Calculated properties

* the reaction SiH3CH3* → SiH2CH3* + H* on Si-terminated IrSi(011) (axes b < a < c) precovered with 4.4 PF3 per nm², 1.57 nm² cell: r2SCAN+rVV10//rev-vdW-DF2 (remark: the same calculation in rev-vdW-DF2 missed its lab check on clean surfaces' barriers; the clean surface's value is doubtful) TS energy shift, covered minus clean surface, gas-referenced 0.19 eV
* m-ZrO₂, C-Y pair (C_O–Y_Zr), charge +2, spin 1/2, on the O site with 3 Zr at a mean 2.09 Å, about C1 symmetry: PBEsol on HSE06 geometries total net spin on carbon atoms 0.46 electrons, total net spin on oxygen atoms 0.32 electrons, total net spin on yttrium atoms 0.00 electrons, total net spin on zirconium atoms 0.22 electrons
* second transition state in the aqueous cleavage of the Si-N bond of Si(NH2)2-NH in the ring Si(NH2)2NH(SiH2NH)3 (a cluster model of silicon nitride) by OH⁻, 3 further explicit waters, etchant at 1 mol/L, associative path; at this point: Si-N breaks and H transfer: B3LYP-D4/C-PCM distance between the central Si and the leaving N 2.007 Å, imaginary frequency (absolute value) 959 cm-1
* 2H-MoTe₂:Zr (P63/mmc, [Zr] = 5.4×10²⁰ cm⁻³, 4.17% of Mo sites), bulk layered crystal, periodic array of neutral dopants, at the undoped r2SCAN+rVV10 lattice, site symmetry mm2, no spin-orbit coupling: TASK on r2SCAN+rVV10 geometries (remark: not checked against measurements; another form is close in energy, and other methods may prefer it) ΔE_VBM (doped minus undoped, host cores aligned) 0.095 eV, band-unfolding weight of the VBM state 70 %, zirconium character of the valence band edge 3.0 %, VBM exchange splitting ΔE_ex (minority − majority) 0.203 eV, conduction-band shift ΔE_c relative to the undoped crystal, aligned at the host cores 0.025 eV, Bloch spectral weight of the CB edge 91 %
* 4H-SiC (P63mc), B on C's site next to S on C's site, in its lowest form at each charge: DFT-HSE06 (remark: not checked against measurements) lowest of the three principal elastic dipole components, charge +1, Fermi level pinned to the VBM (positive = lattice dilation) 16.8 eV, median eigenvalue of P_ij for q = +1 and E_F = E_v (positive = lattice expansion) 22.5 eV, largest elastic dipole eigenvalue at charge +1, Fermi energy at the valence-band maximum (positive if the lattice expands) 22.5 eV
* transition state 2 of the aqueous-phase Ti(OH)₃-OTi(OH)₃ + H₂SO₄ reaction (Ti–O scission, cluster model of TiO₂), 3 further explicit waters, etchant at 1 mol/L, its parts already together, a path on which the metal first binds the new group; at this point: H transfer: ωB97M-V/SMD//B3LYP-D4 Ti-O WBO (bond to leaving group) 0.61, IAO partial charge of the central Ti 1.48 e, q_IAO(leaving O) -0.78 e
* fluorite CaF₂, Y atom occupying a Ca lattice site, net spin 1 μB at charge 0 and 0 μB at charge -1, in a metastable form at charge -1: DD-r2SCAN + one-dimensional multiphonon theory with HSE06 coupling (remark: one charge is never the lowest (negative U); such values missed their lab check badly, and real capture can be far faster) direct MPE electron capture cross section at 300 K (initial charge 0) 8e-16 cm²
* Aurivillius-phase Ta₂Bi₂SrO₉ (Cmc2₁, orthorhombic), As atom occupying an O lattice site, on the 8b site with 1 Ta neighbours at a mean 1.89 Å: DFT-r2SCAN nearest-neighbour As–O distance, charge state +7 1.69 Å, As dopant offset from the lattice site at q = +7 1.64 Å, nearest-neighbour As–O distance, charge state +5 1.74 Å, As dopant offset from the lattice site at q = +5 1.04 Å, nearest-neighbour As–O distance, charge state +3 1.79 Å, As dopant offset from the lattice site at q = +3 1.23 Å
* rock-salt MgO, Au atom occupying a Mg lattice site, charge 0, spin 1/2, about D4h symmetry: r2SCAN on HSE06 geometries total net spin on gold atoms 0.52 electrons, total net spin on magnesium atoms 0.01 electrons, total net spin on oxygen atoms 0.47 electrons
* zinc-blende-type ZnO alloyed with Ti, with cation-site fractions of 4.17% Ti and 4.17% compensating vacancies, stress-free, one quasi-random Zn44Ti2O48 cell: r2SCAN+rVV10 cell volume per cation 23.44 Å³
* Co(CH3N(CH2)CH2CH2N(CH3)CH3) adsorbed on Al/Co-terminated CoAl(110) precovered with 5.5 AlCl per nm², 0.91 nm² cell: rev-vdW-DF2 (remark: an adsorbed state may be short-lived) sum of net atomic Bader charges over the adsorbate -1.16 e, adsorption-induced work function shift Δφ -0.87 eV, largest harmonic frequency of the adsorbed species 3084 cm-1
* amorphous indium gallium oxide with an atomic In:Ga ratio of 2:1, Ga atom (neighbours O at 1.83, 1.88, 1.89 and 1.89 Å; nearest metal Ga at 3.10 Å; 1.94 Å from the defect) at an O vacancy (charge +2; the missing O was bonded to 2 In and 1 Ga; nearest metals Ga at 1.9 Å, In at 2.5 Å, In at 2.8 Å, In at 3.2 Å and In at 3.6 Å): LAK ΔSCF on r2SCAN geometries (remark: not checked against measurements; a learned potential made the glass; includes a lasting rearrangement of the glass; without the cell's charged background, about 0.2 eV higher per unit of positive charge) XPS chemical shift ΔE_b of the Ga 2p level relative to its mean in the defect-free film 0.16 eV
* CHNH₂* dissociation to NH₂* + CH* on NiAl(100)-Al: RPBE//rev-vdW-DF2 (remark: not checked against measurements) reaction energy with each species adsorbed separately -1.44 eV
* α-Al₂O₃(1-102) fluorinated to 8.2 terminal F and 8.2 bridging F per nm², etch step *AlF + HF(g) → *AlF-F + H (on 1 O), where F is shared with Al and Al (HF splitting its H-F bond), at a site with one Al that starts bonded to O at 1.83, O at 1.85, O at 1.88, O at 1.94, O at 2.00 and F at 1.93 Å, 1.22 nm² cell: r2SCAN+rVV10 (remark: other bonds change too; the surface is metastable, as it has a lower form) ΔE_ZPE for forming the product from the separated reactants 0.12 eV
* amorphous In-Ga-Zn-O (In:Ga:Zn = 2:1:2), H on metal at an O vacancy holding two H (charge 0): HSE06 on r2SCAN geometries (remark: such values missed their lab check, which had only other elements; a learned potential made the glass; some sites include a lasting rearrangement of the glass) site-averaged ²H NMR quadrupolar coupling magnitude C_Q (14 sites) 0.062 MHz, min abs(C_Q) for ²H over 14 sites 0.028 MHz, maximum magnitude of the ²H quadrupolar coupling constant C_Q over 14 sites 0.087 MHz, site-to-site variation in the absolute ²H quadrupole coupling constant C_Q (1σ, 14 sites) 0.016 MHz
* bilayer of a-Al₂O₃ on top of a-InGaZnO₄, In atom (bonded to 5 O at 2.11 to 2.38 Å; 4.4 Å from the defect's centre; 0.7 Å into the amorphous Al2O3 from the interface) at an O vacancy with added H (charge +3; 3.4 Å into the amorphous Al2O3 from the interface) in a stack: DFT-HSE06 (remark: one small model of the interface; includes a wider rearrangement of the stack; atoms move off their sites; the passivant doesn't stay bonded at the defect) IAO partial charge on In in the ground state 1.33 e
* sinoite (Si₂N₂O), F-P pair (F_O–P_Si), charge +1, spin 1/2, about C1 symmetry, nucleus: O with 2 Si at 1.61 to 1.63 Å, 2.98 Å from the atom with the most spin: r2SCAN on HSE06 geometries (remark: in a test radical the isotropic part was over 25% off the all-electron value) ¹⁷O isotropic hyperfine coupling constant -6.83 MHz, uniaxial hyperfine constant b of the oxygen-17 nucleus (A∥ = a + 2b) -2.97 MHz
* uncovered (111) face of rhodium, C atom (in C2H5; bonded to 2 H and C, and to Rh of the surface; one of 2 alike) of the adsorbed product of the step ZnEt* → Zn* + Et* (earlier: ZnEt2 dissociates at its bond to Et), coverage 1.01 per nm²: r2SCAN+rVV10 (remark: the product may have lower forms) bonded C–H distance 1.10 Å, interatomic distance between bonded C atoms 1.51 Å, adsorbate–substrate bond distance d(C–Rh) 2.08 Å, vertical position with respect to the top non-H surface atom prior to adsorption 2.2 Å
* hexagonal AlTa₂C (P6₃/mmc, hexagonal), vacancy-mediated Mo diffusion, on Al's site, paired with a vacancy of Al: HSE06 on r2SCAN geometries (remark: not checked against measurements; a hybrid on so coarse a k-mesh is unreliable in a metal; activation energies built on it missed their lab check) barrier to migration parallel to the (001) plane 1.46 eV, highest transition-state energy among the impurity hops, referenced to the ground-state impurity–vacancy complex 1.46 eV
* surface step N₂H₄* + Cl* → NH₂NH* + HCl* on an Mo(321) slab carrying 7.2 preadsorbed Cl atoms per nm², 1.11 nm² cell: harmonic transition-state theory on rev-vdW-DF2 (remark: this method missed its lab check on clean surfaces' barriers; the barrier may be too high, as the path starts above the reactants' lowest state) 200 °C forward rate constant per site at unit coverages, log10(k/s⁻¹) -3.2, 300 °C forward rate constant per site at unit coverages, log10(k/s⁻¹) -0.2, 400 °C forward rate constant per site at unit coverages, log10(k/s⁻¹) 1.9, log10 of the site-normalized backward rate constant in s⁻¹ at unit coverages, 300 °C 10.2
* monoclinic HfO2(010) between Pt(111) electrodes, O atom (bonded to 4 Hf at 2.09 to 2.69 Å; 2.5 Å from the defect's centre; 4.3 Å into the monoclinic HfO2(010) from the electrode's outer plane) at interstitial F (1.9 Å into the monoclinic HfO2(010) from the electrode's outer plane) in a stack: PBEsol ΔSCF on r2SCAN geometries (remark: atoms' shifts narrowly missed their lab check; one small model of the interface; the shift's zero is unsure by a few tenths of an eV) O 1s core-level binding-energy shift ΔE_B from the mean peak position 3 to 5.5 Å from the metal in monoclinic HfO₂(010) with the defect absent -0.05 eV, initial-state term of ΔE_B(O 1s) relative to the mean E_B at 3–5.5 Å from the metal in defect-free monoclinic HfO₂(010) -0.04 eV, O 1s final-state shift relative to the mean line of defect-free monoclinic HfO₂(010) between 3 and 5.5 Å from the metal -0.01 eV
* amorphous Ga-Zn oxide (Ga:Zn = 1:1), O atom (neighbours Ga at 1.90 Å (which has 4 O), Ga at 1.93 Å (3 O), Zn at 2.06 Å (4 O), Zn at 2.20 Å (4 O); 2.77 Å from the defect) at an O vacancy holding one H (charge +1; as H on metal; the missing O was bonded to 2 Ga and 1 Zn; nearest metals Ga at 1.8 Å, Ga at 2.7 Å, Zn at 3.0 Å, Zn at 3.5 Å and Ga at 3.6 Å): r2SCAN ΔSCF (remark: not checked against measurements; a learned potential made the glass; without the cell's charged background, about 0.2 eV higher per unit of positive charge) XPS chemical shift ΔE_b of the O 1s level relative to its mean in the defect-free film 0.89 eV
* monoclinic HfO₂, W-H pair (W_Hf–Hᵢ), net spin 2 μB at charge -1 and 1 μB at charge -2, in a metastable form at charge -2: DFT-r2SCAN (remark: one charge would lose its carrier to a band; from an extrapolated curve; such barriers missed their lab check, and real ones can be far lower) classical thermal barrier for electron capture from the 1D configuration-coordinate model, starting charge state -1 0.31 eV, electron capture barrier from Marcus theory (initial charge state -1) 0.31 eV
* MFM capacitor at V = 0 (film: Pca21 ZrO₂ (001), both electrodes: W (110)), 10 cation planes thick, bcc W strained to fit the film, abrupt single-domain model, polarization counted from cubic fluorite: TASK on r2SCAN+rVV10 geometries (remark: the same calculation in HSE06 missed its lab check) electron barrier height for polarization directed away from the interface 1.92 eV, E_C − E_F at the interface that the polarisation points towards 2.25 eV, φ_Bp at the interface where P points from the electrode into the film 3.19 eV, hole Schottky barrier height with polarization pointing toward the interface 2.87 eV
* reaction Ti(CH3CH(CH3)O)4* → Ti(CH3CH(CH3)O)3(CH3C(CH3)O)* + H* on Si-terminated C54-TiSi2(111) precovered with 7.7 Cl per nm², 1.82 nm² cell: r2SCAN+rVV10//rev-vdW-DF2 (remark: the same calculation in rev-vdW-DF2 missed its lab check on clean surfaces' barriers; the surface itself rearranges; the layer rearranges into a higher form than its reference, and a lower one may exist; may include a further rebuilding of the surface; any barrier to entering the layer is left out) transition-state energy relative to the gas-phase reactant 0.64 eV
* amorphous In-Ga-Zn-O (In:Ga:Zn = 4:1:1), Ga atom (bonded to 4 O; 3.14 Å from the defect) at interstitial H (charge -1; as H on metal; nearest metals Ga at 1.6 Å, Zn at 1.8 Å, In at 2.5 Å, Zn at 2.7 Å and Ga at 3.1 Å): HSE06 on r2SCAN geometries (remark: such values missed their lab check; a learned potential made the glass; usually not the lowest form at this charge; includes a lasting rearrangement of the glass; the sign means little, as η is near 1) nuclear quadrupole coupling constant C_Q of ⁷¹Ga -12.5 MHz
* gaseous [CuF]2, name: copper monofluoride dimer: binary-encounter-Bethe (BEB) theory on G0W0 levels//ωB97X-D3(BJ) (remark: not checked against measurements) total electron-impact ionization cross section at the peak 10.7 Å², electron energy E_max at peak ionization cross section 130 eV
* amorphous In-Ga-Zn-O (In:Ga:Zn = 1:3:2), O atom (of a hydroxyl; neighbours Ga at 1.88 Å (which has 5 O), Zn at 1.96 Å (4 O); H at 1.002 Å; 1.0 Å from the defect) at interstitial H (charge +1; as a hydroxyl; nearest metals Zn at 2.3 Å, Ga at 2.3 Å, Zn at 2.8 Å, Ga at 2.9 Å and Ga at 3.0 Å): DFT-r2SCAN (remark: not checked against measurements; a learned potential made the glass; includes a lasting rearrangement of the glass; without the cell's charged background, about 0.2 eV higher per unit of positive charge; with the core hole its sign may differ) initial-state contribution to the O 1s binding energy shift from the average over O atoms in the defect-free film 0.49 eV, initial-state O 1s core-level shift (CLS) from the same atom's binding energy in the pristine structure 0.03 eV
* the reaction SiCl4* → SiCl3* + Cl* on Ni-terminated δ-Ni2Si(100) (axes b < a < c) precovered with 15.3 Si per nm², 1.05 nm² cell: rev-vdW-DF2 (remark: not checked against measurements) reaction energy with each species adsorbed separately -0.90 eV
* isolated Ru adatom on Ta(110) whose top layer contains Pb at a fraction of 1/4: r2SCAN+rVV10 (remark: this method missed its lab check on metal adatoms; the added element's arrangement is assumed) adatom adsorption energy, E_ads = E(slab+atom) − E(slab) − E(atom) -6.141 eV
* gaseous Ti(OMe)3(OSiMe3)⁺, doublet, cation of: trimethoxo(trimethylsiloxo)titanium: ωB97X-D3(BJ) Hirshfeld α−β population on the OSiMe3 ligand 0.99
* As₂Se₃ in the amorphous state, reaction Se-Se + HCl → Se-Cl + H-Se of one molecule with one Se-Se bond, at one 2.35 Å bond picked as typical, with the attacked Se bonded to 1 Se and 1 As, and the leaving Se to 1 Se and 1 As at an angle of 103° to the bond: PBE0-D3(BJ) on r2SCAN+rVV10 geometries (remark: barely checked against measurements; a learned potential made the glass; other bonds change too; probably about 0.2 eV too low, to judge by coupled cluster on molecules) transition state energy E_TS (referenced to the free gas and pristine glass) 1.55 eV, activation energy relative to the molecule's lowest-energy state next to the bond 1.77 eV